| Compound | Space group | System | Functional | Remark | Result | experiment |
|---|---|---|---|---|---|---|
| Na2HgS2 | I4/mmm, No. 139 | - | r2SCAN | doubtful | hole mass (harmonic mean over directions) 1.097 m_e | - |
| sphalerite (zinc(II) sulfide) | - | (001) in-plane biaxial strain of -1.2% | PBEsol | doubtful | mean in-plane stress, positive in tension -1.365 GPa | - |
| CaF2-type cobalt disilicide | - | +2% uniaxial deformation along [110] | r2SCAN | - | density of states within about 0.2 eV of the Fermi level 0.326 states/eV per atom; mean Fermi velocity 7.731 10⁵ m/s; energy relative to the unstrained cell 3.647 meV/atom; uniaxial stress, positive in tension 4.791 GPa | - |
| AlBPSb | P3m1, No. 156 | external pressure of 12 GPa | r2SCAN | - | electron effective mass 0.34 m_e | - |
| TiRu2Ta | P4/mmm, No. 123 | - | PET-OMat-S (machine-learned potential) | - | elastic constant C44 82.20 GPa; Poisson's ratio (Hill average) 0.359; longitudinal speed of sound in a polycrystal 5.234 km/s; transverse speed of sound in a polycrystal 2.455 km/s; elastic Debye temperature 331.3 K | - |
| D022 TaGa3 | - | - | PBEsol | - | resistivity times mean free path, ρλ (along c) 31.00 10⁻¹⁶ Ω m² | - |
| WNb2CN2 | P-6m2, No. 187 | - | SevenNet-l3i5 (machine-learned potential) | - | volume 11.1 Å³/atom | - |
| cristobalite-type boron phosphate | - | - | PBE0 | - | calculated smallest direct gap 10.34 eV | - |
| BeSO4 | I-4 | +2% biaxial strain in the (001) plane, other dimensions held | HSE06@PBE | - | calculated smallest direct gap 9.011 eV | - |
| TiSi2C3 | I-4m2, No. 119 | (001) in-plane biaxial strain of +3% | PBE | - | hole mass (harmonic mean over directions) 0.779 m_e; energy relative to the unstrained cell 19.41 meV/atom; mean in-plane stress, positive in tension 8.971 GPa | - |
| w-boron nitride | P63mc, No. 186 | external pressure of 16 GPa | PBEsol | - | lattice constant a 2.510 Å; lattice constant c 4.153 Å; density 3.639 g/cm³; mean distance to the nearest neighbour 1.540 Å; shortest distance from N to its first shell of neighbours 1.540 Å; longest distance from N to its first shell of neighbours 1.554 Å | BN (wurtzite (B4), P63mc) at ambient pressure: a = 2.55, c = 4.215 Å (X-ray powder diffraction); BN (wurtzite, P63mc) at ambient pressure: density = 3.48 g/cm³ (300 K) |
| CsCl-type LiAg | Pm-3m | - | MS2 | - | calculated band gap 0.00 eV | - |